Compound; Symmetry; System; Theory; Remark; Result
amorphous In-Ga-Zn oxide (In:Ga:Zn = 5:1:6); -; "Zn atom (neighbours O at 1.92, 2.02 and 2.04 Å; H at 1.63 Å; nearest metal Zn at 2.91 Å; 1.63 Å from the defect) at interstitial H (charge -1; as H on metal; nearest metals Zn at 1.6 Å, Zn at 1.9 Å, In at 2.0 Å, Zn at 2.2 Å and In at 3.4 Å)"; HSE06 ΔSCF on r²SCAN geometries; "not checked against measurements; a learned potential made the glass; usually not the lowest form at this charge; without the cell's charged background, about 0.2 eV higher per unit of positive charge"; Zn 2p core-level shift (CLS) from the mean Zn binding energy in the pristine film 0.46 eV
monoclinic ZrO2; -; Cl_O-V_O, charge 0, spin 1/2, on the O site with 3 Zr at a mean 2.09 Å and the O site with 3 Zr at a mean 2.09 Å, about C1 symmetry, nucleus: Cl with 4 Zr at 2.42 to 3.11 Å and 2 O at 2.69 to 2.71 Å, part of the defect, 2.42 Å from the atom with the most spin; PBEsol on HSE06 geometries; "the isotropic part lacks core polarization; in a test radical the isotropic part was over 25% off the all-electron value"; "³⁵Cl isotropic HFCC 0.01 MHz; A_aniso(³⁵Cl) (A∥ = A_iso + 2A_aniso) 1.60 MHz"
quartz (SiO2); P3221; Hf_Si-F_i, total spin moment of 0 μB in the +1 charge state and 1 μB in the 0 charge state, with a metastable structure in the +1 charge state; HSE06 + one-dimensional multiphonon theory; "the same atoms are lower as another defect; one vibration describes it poorly; from an extrapolated curve; other routes probably dominate; such values missed their lab check badly, and real capture can be far faster"; "direct MPE electron capture cross section at room temperature (initial charge +1) 2.6e-19 cm²; direct MPE electron capture cross section at 150 K (initial charge +1) 2.3e-20 cm²; direct MPE electron capture cross section at 450 K (initial charge +1) 2.4e-18 cm²; Cn (300 K, direct multiphonon capture, defect charge q = +1 before capture) 4.4e-12 cm³/s; local Arrhenius activation energy of the electron-capture cross-section σn at about 300 K, trap charge +1 before capture 0.13 eV"
initially clean Ge(100)-p(2×2) with buckled dimers after adsorption of 6.3 S atoms per nm²; -; reaction S(g) → S(surface), simulation cell with a 1.28 nm² cross-section parallel to the surface; RPBE//r²SCAN+rVV10; "r2SCAN+rVV10 missed its lab check on metals; a rebuilt layer, which a real surface needn't reach"; average reaction energy from zero to this coverage -3.70 eV
bare (001) surface of C54-TiSi2; -; "Ti atom (in C6H18N3Ti; bonded to 3 N and H, and to 2 Si of the surface) of reacted TiCp(NMe2)3 (split into C6H18N3Ti (on Si and Ti) and C5H5 (on Ti)), adsorption density 0.64 nm⁻²"; RPBE ΔSCF on r²SCAN+rVV10 geometries; "not checked against measurements; the thin slab distorts; the surface is metastable, as it has a lower form; other products may be lower; less sure for a transition metal in a compound"; core-level Ti 2p3/2 binding-energy shift (relative to Ti bonded to 3 N and 5 C in gaseous TiCp(NMe2)3, after adding the adsorbate-free surface's work function) -2.42 eV
Si3N4(0001) (β phase, NH2: 6.0 nm⁻², NH: 6.0 nm⁻²); -; "Si atom (in a molecule with no bond to the surface; bonded to H and 3 N) of intact adsorbed SiH(NMe2)3, adsorption density 0.67 nm⁻²"; r²SCAN ΔSCF on r²SCAN+rVV10 geometries; its lab check passed, but had no case like this; "Si 2p3/2 core ionization energy (relative to the vacuum level of the surface with no adsorbate, calibrated using one experimental peak) 105.73 eV; XPS chemical shift of Si 2p3/2 from the substrate component 1.06 eV; initial-state part of BE(Si 2p3/2) − BE(substrate Si 2p3/2) 0.46 eV; final-state contribution to the Si 2p3/2 core-level shift relative to the substrate peak 0.60 eV"
a-InGaZnO4 (6.9 OH/nm²); -; "surface Zn atom (bonded to 4 O; 2.6 Å below the adsorbate-free surface's top heavy atom) beside the adsorbed product of the step O-BCl2* + H2O → O-BCl(OH)* + HCl (earlier: BCl3 binds at O-H and loses Cl as HCl), adsorption density 0.86 nm⁻²"; r²SCAN ΔSCF on r²SCAN+rVV10 geometries; "its lab check passed, but had no case like this; one small patch, and a learned potential made the glass; the surface is metastable, as it has a lower form; the product may have lower forms"; "XPS chemical shift of Zn 2p3/2 from the substrate component 0.22 eV; initial-state part of BE(Zn 2p3/2) − BE(substrate Zn 2p3/2) 0.06 eV; final-state contribution to the Zn 2p3/2 core-level shift relative to the substrate peak 0.16 eV"
gas-phase CH3CH2I activation by IrCl3 through oxidative addition to yield Ir(C2H5)Cl3I; -; -; CCSD(T)//ωB97X-D3(BJ); "the same calculation in ωB97M-V missed its lab check on activation energies; strong spin-orbit coupling is left out; backside and radical paths weren't searched; its basis overbinds saddles with such heavy atoms, so the barrier is probably too low"; 298 K activation enthalpy for the triplet channel measured from the separated-reactant asymptote 4.1 kJ mol⁻¹
adsorbate-free Ta(110); -; Si atom (bonded to 2 N and 2 C) of intact adsorbed SiMe2(NMe2)2, adsorption density 0.81 nm⁻²; r²SCAN on r²SCAN+rVV10 geometries; at best metastable, as a reacted form is lower; "Bader charge on Si in the ground state 2.87 e; Bader charge of Si with the core hole (hole charge included) 2.21 e; adsorbate Bader electron gain in the core-hole state (overstates charge transfer) 0.51"
gaseous RuF(CO)4; -; name: tetracarbonylfluororuthenium; binary-encounter-Bethe (BEB) theory on G0W0 levels//ωB97X-D3(BJ); not checked against measurements; "Maxwellian EII rate coefficient at kT_e = 2 eV 4e-16 m³/s; Maxwellian EII rate coefficient at kT_e = 3 eV 2.9e-15 m³/s; Maxwellian EII rate coefficient at kT_e = 5 eV 1.9e-14 m³/s; Maxwellian EII rate coefficient at kT_e = 10 eV 1.1e-13 m³/s"
α-quartz GeO2; P3121; F_O-Y_Ge, charge +1, spin 1/2, about C1 symmetry, nucleus: Ge with 4 O at 1.73 to 1.74 Å, 3.6 Å from the atom with the most spin; HSE06 hybrid DFT; -; "⁷³Ge quadrupolar coupling constant -10.6 MHz; nuclear quadrupole coupling asymmetry η 0.83; spin density integrated over the atom's Voronoi cell -0.001 electrons"
the aqueous conversion of [Y(C6H4O2)2(H2O)4]⁻ (square antiprismatic, singlet, ligand bound by 4 phenolic O) to [Y(C6H4O2)2(H2O)3]⁻ (pentagonal bipyramidal, singlet, ligand bound by 4 phenolic O); -; "balanced by liquid water; ligand, in any protonation state: catecholate"; r²SCAN-D4/SMD//B3LYP-D4 with no outer waters; not checked against measurements; standard Gibbs free energy change at 25 °C -6.5 kJ mol⁻¹
an N vacancy with added O near the interface of HfO2 on GaN(0001); -; 1.5 Å into the GaN from interface 1, the Ga face, (0001), of GaN against HfO2; TASK; "one site in one model; shallow levels aren't counted; its depth differs with its charge"; "equilibrium charge state with EF = E_VBM of GaN 1 e; thermodynamically stable charge state at EF = E_CBM in GaN -1 e"
3C-SiC (F-43m) with Mg on 1.56% of the C sites (7.6×10²⁰ cm⁻³); -; periodic array of neutral dopants, at the undoped r2SCAN lattice, site symmetry 3m, no spin-orbit coupling; TASK on r²SCAN geometries; "not checked against measurements; another form is close in energy, and other methods may prefer it"; "VBM shift upon doping, with host-core alignment -0.073 eV; Bloch spectral weight of the VB edge 87 %; projection of the VBM state onto Mg 0.1 %; CBM shift upon doping, with host-core alignment 0.007 eV; spectral weight retained by the conduction band edge 89 %; proportion of the CBM wavefunction residing on Mg 1.8 %"
Si2H6/Si-terminated TaSi2(10-12) with an Br precoverage of 7.9 nm⁻²; -; 1.53 nm² of surface per periodic cell; rev-vdW-DF2; "the surface itself rearranges; it may split as it lands; the layer has a lower arrangement that the search missed; may include a further rebuilding of the surface"; "net Bader charge of the adsorbate 0.00 e; adsorbate-induced work function change 0.01 eV; highest harmonic vibrational frequency of the adsorbate 2163 cm-1"
Sr- and Nb-codoped o-ZrO2 (Pca2₁), Sr at 3.12% and Nb at 6.25% of the cation sublattice; -; 0 GPa, one Zr29Nb2SrO64 quasirandom supercell, spatially uniform +P to −P switching, tetragonal pathway; r²SCAN+rVV10; -; "transition-state cell volume normalized per cation site 34.22 Å³; computed energy band gap (at the transition state) 3.7 eV"
amorphous In-Ga-Zn oxide (In:Ga:Zn = 2:3:1); -; "In atom (bonded to 6 O; 3.70 Å from the defect) at interstitial H (charge +1; as a hydroxyl; nearest metals Ga at 2.5 Å, In at 2.7 Å, In at 2.9 Å, Zn at 3.1 Å and Ga at 3.1 Å)"; r2SCAN meta-GGA; "such values missed their lab check, which had only other elements; a learned potential made the glass"; "¹¹⁵In C_Q -138 MHz; asymmetry parameter of the nuclear quadrupole interaction 0.56"
amorphous indium-zinc oxide (2:1 In:Zn); -; "Zn atom (bonded to 4 O; 3.65 Å from the defect) at an O vacancy holding one H (charge +1; as H on metal; the missing O was bonded to 3 In; nearest metals In at 1.7 Å, In at 2.0 Å, In at 3.3 Å, Zn at 3.5 Å and In at 3.6 Å)"; LAK on r²SCAN geometries; "such values missed their lab check; a learned potential made the glass; includes a lasting rearrangement of the glass"; ⁶⁷Zn quadrupolar coupling constant C_Q 21.7 MHz
As dangling bond (backed by two Ga and one Al) with O in place of the As near the interface of Al2O3 on As-terminated GaAs(001); -; 1.0 Å from interface 2 on the GaAs side, bottom As-terminated GaAs(001) surface in contact with Al2O3; HSE06 hybrid DFT; one site in one model; "spin-only total magnetic moment of the supercell, charge state 0 0.00 μB; closest-neighbor bond length of the O atom, to Ga, charge state 0 1.811 Å; IAO charge of the O atom, charge state 0 -0.81 e"
the reaction Ir(EtCp)(chd)* + O* → Ir(EtCp)* + cyclo[CH(O)CHCH2CH2CHCH]* on Ir(211) precovered with 7.7 O per nm²; -; 1.82 nm² cell, chd: 1,3-cyclohexadiene; harmonic transition-state theory on RPBE//rev-vdW-DF2; "an adsorbate's ring lies on the surface, and has nearly left its metal; the barrier may be too high, as the path starts above the reactants' lowest state; the path may rise further; only an estimate, as no saddle converged; may be too fast, as any rise to the separated fragments isn't counted; further bonds break past the saddle"; "log10 of the forward reaction rate per site in s⁻¹ at unit coverages and 200 °C 10.2; log10 of the forward reaction rate per site in s⁻¹ at unit coverages and 300 °C 11.3; log10 of the forward reaction rate per site in s⁻¹ at unit coverages and 400 °C 12.1"
H interstitial in an amorphous In-Zn mixed oxide (In:Zn = 1:3 by moles of metal); -; EF at CBM, ½H2 as reference state, 153-atom structure no. 3; HSE06 hybrid DFT; "a learned potential made the glass; the activation energy is too high, to judge by measurements"; sum of the lowest formation energy and the long-range migration barrier, charge +1 -0.17 eV
3C-GaP; -; V_P, q = -3; r2SCAN meta-GGA; "metastable, as the same atoms form a lower defect; the vacancy's electrons may be shared out unevenly"; "avg. Bader charge (4 Ga sites, 1.8 Å from defect center) 0.47 e; avg. Bader charge (8 P sites, 3.7 Å from defect center) -0.79 e; avg. Bader charge (4 P sites, 3.9 Å from defect center) -0.82 e"
4H-SiC; -; As_Si-F_C, 4H polytype, charge +1, spin 1/2, on the hexagonal site of Si and the quasi-cubic site of C, about C1 symmetry, nucleus: Si with 4 C at 1.88 to 1.89 Å, 2.94 Å from the atom with the most spin; HSE06 hybrid DFT; -; "spin density integrated over the atom's Voronoi cell 0.027 electrons; s-projected spin magnetization within the atom's PAW sphere 0.004 electrons; Np↑ − Np↓ in the atom's PAW sphere 0.005 electrons; d-projected spin magnetization within the atom's PAW sphere 0.005 electrons"
non-crystalline In–Ga–Zn oxide with [In]:[Ga]:[Zn] = 4:1:1; -; "O atom (neighbours In at 2.09 Å (which has 4 O), In at 2.14 Å (5 O), In at 2.19 Å (5 O), In at 2.29 Å (6 O); 2.28 Å from the defect) at an O vacancy (charge +2; the missing O was bonded to 4 In; nearest metals In at 2.2 Å, In at 2.4 Å, In at 2.5 Å, In at 2.7 Å and In at 3.6 Å), 1 eV smearing, energy calibration from the experimental ZnO peak position"; r²SCAN with half a core hole; "such values missed their lab check; a learned potential made the glass"; "leading-edge position of the O K-edge XAS at σ_abs = 0.25 Mb 531.66 eV; spectral centroid Ec of the oxygen K-edge absorption in the range 528 to 548 eV 538.42 eV; E_peak (O K-edge XAS, peak 1 of 2) 533.7 eV; energy position of oxygen K-edge XANES peak 2 of 2 539.7 eV"